Simulation summary

When an O atom (bonded to 3 In and 1 Zn; 3.34 Å from the defect) at an O vacancy (charge +2; the missing O was bonded to 1 In, 1 Ga and 1 Zn; nearest metals Zn at 2.3 Å, In at 3.3 Å, Ga at 3.3 Å and In at 3.6 Å) in low-density amorphous InGaZnO4 (4.75 g/cm³) is calculated with r²SCAN (remark: such values missed their lab check; a learned potential made the glass), the ¹⁷O C_Q is 2.79 MHz and the asymmetry parameter η of the electric field gradient tensor is 0.78.